[HSE06] an O vacancy near the interface of amorphous HfO2 on amorphous In3GaZn2O8, 6.4 Å into the amorphous In3GaZn2O8 from interface 1 (remark: one site in one model; one charge is only metastable; a lower structure may be missing; this method missed its lab check): (+2/+1) charge transition level above the a-In₃GaZn₂O₈ VBM = 3.74 eV
[HISS] W_In with added H near the a-Al₂O₃/a-In₃GaZn₂O₈ interface, 2.5 Å from interface 1 on the amorphous In₃GaZn₂O₈ side (remark: one site in one model; a metastable level in HSE06; the glass itself may hold the carrier; includes a wider rearrangement of the stack; the same calculation in HSE06 missed its lab check): (+3/+2) charge transition level above the a-In₃GaZn₂O₈ VBM = 2.61 eV